Simulation summary

| Crystal | Symmetry | Theory | Formation energy [eV per atom] |
|---|---|---|---|
| PdTiHf₅Sb | Pmm2, no. 25 | GGA-PBEsol | -0.3 |
| Pd3AuSn2Sb6 | R-3 | r²SCAN | -0.2 |